Simulation summary

We ran LAK on r2SCAN geometries on an O atom (bonded to 2 Ga and 1 Zn; 2.91 Å from the defect) at an O vacancy holding one H (charge -1; as H on metal; the missing O was bonded to 2 In and 2 Zn; nearest metals In at 1.7 Å, Zn at 1.8 Å, In at 2.1 Å, Zn at 2.3 Å and Ga at 3.4 Å) in low-density non-crystalline InGaZnO4 (mass density 5.24 g/cm³) (remark: such values missed their lab check; a learned potential made the glass; it may ionize in a larger cell; metals trap two of the electrons, and in HSE06 such forms are almost never as stable as charge +1; the sign means little, as η is near 1) and found that its nuclear quadrupole coupling constant C_Q of ¹⁷O is 4.45 MHz.